Computed values

Co5Si [P4/mmm], (101) surface, 9.9 Å film / r²SCAN / density of states within about 0.2 eV of the Fermi level: 0.743 states/eV per atom / spin polarisation near the Fermi level: -60.26 % / largest spin moment on one atom: 2.117 μB
AlMn$_{2}$Si, (100) film, about 8 Å thick, orientation given in the ordered crystal's axes, with indium in place of the outermost aluminum / PBEsol / density of states within about 0.2 eV of the Fermi level: 0.680 states/eV per atom / spin polarisation near the Fermi level: -5.87 % / largest spin moment on one atom: 2.734 μB